We ran r²SCAN with HSE06 band edges on Ni on La's site in LaSeF in P63/mmc (in the growth that favours it most) and found that its charge-state +1 formation energy (EF at the VB maximum) is 4.16 eV, its charge-state 0 formation energy (EF at the VB maximum) is 3.90 eV, its charge-state -1 formation energy (EF at the VB maximum) is 4.21 eV, its charge-state -2 formation energy (EF at the VB maximum) is 6.23 eV and its charge-state -3 formation energy (EF at the VB maximum) is 9.03 eV. We ran r2SCAN on the (001) surface of NiSi3P4 in I-42m (ending in 2 P over 2 Si, from the bulk band edges) and found that its VBM depth below vacuum is 5.1 eV. When the (10-1) surface of BiTeS in C2/m (ending in half a plane of S over Bi) is calculated with r²SCAN+rVV10, the surface energy is 0.4 J m⁻². When a La-for-Ca substitution in calcium scandate (CaSc2O4) in Cmcm (growth conditions most conducive to defect formation) is calculated with r²SCAN with HSE06 band edges (remark: further charges may be stable), the charge-state +1 formation energy (EF at the VB maximum) is -3.99 eV. When a Ba4O12TiZr3(100) slab in P4/mmm (terminated by Zr3TiO8 over Ba4O4, from the bulk band edges) is calculated with HSE06, the CBM depth below vacuum is 3.3 eV. We ran r²SCAN+rVV10 on SrZrBr6 in C2/m and found that its exfoliation energy is 12.0 meV/Å², its E_exf is 71 meV atom⁻¹, its monolayer ionization potential is 7.40 eV, its single-layer electron affinity is 4.33 eV and its out-of-plane distance between a layer's outermost nuclei is 3.78 angstrom. When a BaP8(100) slab in P-1 (terminated by P over P, from the bulk band edges) is calculated with HSE06, the CBM depth below vacuum is 3.5 eV. When Hf on Ge's site next to Si on Ge's site in alpha-quartz GeO2 in P3121 is calculated with HSE06, the (+1/0) charge transition level above the VBM is 0.15 eV and the (+1/0) charge transition level below the CBM is 5.32 eV. We ran HSE06 on a RuSnTe(10-1) slab in P21/c (terminated by Sn over Te, from the bulk band edges) and found that its CBM depth below vacuum is 4.1 eV. When an Er2InNi2(001) slab in Cmmm (terminated by 2 Er over Ni2In) is calculated with r2SCAN, the work function Φ is 3.2 eV. When a ScZn2(10-10) slab in P63/mmc (terminated by Sc2Zn over 2 Zn) is calculated with r2SCAN, the Δz of surface Sc (positive away from the slab center) is -0.03 angstrom and the Δz of surface Zn (positive away from the slab center) is 0.10 angstrom. When a N-for-O substitution in C-type scandia is calculated with r²SCAN with HSE06 band edges (remark: further charges may be stable), the N_unpaired (q = +3) is 2, the N_unpaired (q = +2) is 1, the N_unpaired (q = 0) is 1 and the N_unpaired (q = -1) is 0.00. We ran HSE06 on an ordered Mg0.5Cd0.5Se(112) slab in P-4m2 (terminated by MgCdSe2 over MgCdSe2, from the bulk band edges) and found that its VBM depth below vacuum is 6.6 eV. We ran r²SCAN with HSE06 band edges on a K vacancy in potassium beryllium phosphate (KBePO4) in Pna21 (remark: further charges may be stable) and found that its emission FWHM at 300 K for electron capture in charge state 0 is 0.89 eV. When an InO6Y3(21-34) slab in R-3 (terminated by Y2O2 over O) is calculated with r2SCAN, the offset of occupied surface levels above the VB edge is 0.84 eV, the depth of empty surface states below the conduction band minimum is 0.64 eV and the direction-averaged surface stress (tensile positive) is 0.3 N/m. When a Cd3Sb3Tl2(010) slab in C2/m (terminated by Cd3Sb3Tl2 over Cd3Sb3Tl2) is calculated with r²SCAN+rVV10, the direction-averaged surface stress (tensile positive) is 0.4 N/m.